{"compound": "Ti3Pt4", "space_group": "I4/mmm", "system": "uniaxial [100] strain of -0.8%", "method": "BEEF-vdW", "DOS near E_F (about ±0.2 eV) [states/eV per atom]": 0.863, "E(ε) − E(0) [meV atom⁻¹]": 0.214, "uniaxial stress σ (positive in tension) [GPa]": -0.433}
{"compound": "SnFBr", "space_group": "C2/m", "method": "vdW-DF", "lowest optical-branch frequency at the BZ center (negative for an imaginary mode) [1/cm]": 44.19}